Simulation summary

Q: What does r²SCAN with HSE06 band edges give for a Co-on-Zn substitution in ZnInGaO4 (indium gallium zinc oxide) in No. 160 (dopant-favourable growth limit, (Δμ_Co, Δμ_Zn) = (0, -0.85) eV with respect to the elements) (remark: not checked against measurements)?
A: The formation energy with Fermi level at valence band top (charge +2) is -2.71 eV, the formation energy with Fermi level at valence band top (charge +1) is -1.88 eV, the formation energy with Fermi level at valence band top (charge 0) is 0.10 eV and the formation energy with Fermi level in mid gap is -0.37 eV.

Task: estimate the r²SCAN with HSE06 band edges result for a Na-on-Ca substitution in α-calcium fluoride (dopant-favourable growth limit, (Δμ_Na, Δμ_Ca) = (-4.82, -10.54) eV with respect to the elements) (remark: not checked against measurements).
Answer: formation energy with Fermi level at valence band top (charge -1) 3.22 eV and formation energy with Fermi level in mid gap -1.50 eV